[SOGGA] La3RuIn, (10-10) slab, about 13 Å thick (on the ordered crystal's own axes), with Lu for the outermost La: density of states N(E) averaged over approximately EF ± 0.2 eV = 0.848 states/eV per atom